First-principles data

an O vacancy near the interface of SiO2 on the polar faces of 4H-SiC (model 3), 1.1 Å into the amorphous SiO2 from interface 1, the Si face, (0001), of 4H-SiC against SiO2, at a site bonded to 2 Si by DFT (r2SCAN) (remark: one site in one model; a metastable level in HSE06; the same calculation in HSE06 missed its lab check) → thermodynamic charge-state transition energy (+2/+1) measured from the valence band top of 4H-SiC 0.26 eV, thermodynamic charge-state transition energy (+1/0) measured from the valence band top of 4H-SiC 0.19 eV